First-principles data

r2SCAN-L run on CoPdNi2 (P4/mmm) (remark: doubtful: the cell isn't fully relaxed) finished: DOS near EF (about ±0.2 eV) = 1.428 states/eV per atom, mean Fermi velocity ⟨vF⟩ = 2.344 10⁵ m/s, spin polarization near the Fermi level = -79.17 %, largest local magnetic moment (spin contribution) = 1.912 Bohr magnetons
MACE-MPA-0 (machine-learned potential) run on Zr4B2TeSe (P-6m2) (remark: without LO-TO splitting) finished: highest phonon wavenumber at q = 0 (without LO–TO splitting) = 417 cm-1
GGA-PBEsol run on Al6AsSb5 (Pmm2) finished: computed direct band gap = 0.806 eV
GGA-PBEsol run on PdPtGe (P63mc) finished: elastic modulus C33 = 166.0 GPa, elastic modulus C44 = 71.26 GPa, intraband plasma frequency ωp (isotropic average) = 6.215 eV, Drude plasma frequency for light polarized in the basal plane = 6.355 eV, bare c-axis plasma frequency ωp,c = 5.924 eV, orientation-averaged ρλ product = 10.94 10⁻¹⁶ Ω m²
r2SCAN meta-GGA run on HfZrCu2 (P4mm) finished: frequency of the lowest Γ-point optical mode (negative values denote imaginary frequencies) = 124.5 cm-1
OFR2 run on Ti2CN (Cmc21) finished: volume per atom = 10 Å³ per atom
PET-MAD-S 1.6 (machine-learned potential) run on Sr2F2ClBr (P4mm) finished: volume per atom = 21 Å³ per atom
PBE0+SOC run on NaIn2I3 (Immm), -4.5% biaxial strain in the (010) plane finished: computed band gap = 2.4 eV